Within transition-state theory on r2SCAN+rVV10, the etch step (*O)3Si(CH3) + HF(g) + H2O(g) → (*O)2SiF(CH3) + *OH + H2O(g) (HF breaking the Si-O back bond, with H2O as the proton's relay) on (101) surface of α-cristobalite SiO2 with a single-silanol density of 4.9 nm⁻² (1.63 nm² cell) (remark: this method missed its lab check on barriers; the products lie above the transition state) is found to have a base-10 logarithm of the first-order rate constant in s⁻¹ for reaction of the adsorbed reactant at 25 °C of -15.5, a base-10 logarithm of the first-order rate constant in s⁻¹ for reaction of the adsorbed reactant at 250 °C of -3.5 and a base-10 logarithm of the first-order rate constant in s⁻¹ for reaction of the adsorbed reactant at 600 °C of 2.9.
Within transition-state theory on RPBE//r2SCAN+rVV10, the etch step (*Ge)SiF3 → *GeF + SiF2(g) (SiF2 leaving; once the site has reacted with 2 F2; Ge in place of three of the site's Si neighbours) on mono-F-terminated Si(100)-(2×1) (one F bonded to each dimer atom) (1.18 nm² cell) (remark: r2SCAN+rVV10 missed its lab check on barriers; a higher saddle may lie on the way; the products lie above the transition state; the saddle may be that of another motion) is found to have a log10[k(25 °C)/s⁻¹] for crossing the barrier of -21.5, a log10[k(250 °C)/s⁻¹] for crossing the barrier of -6.0 and a log10[k(600 °C)/s⁻¹] for crossing the barrier of 2.3.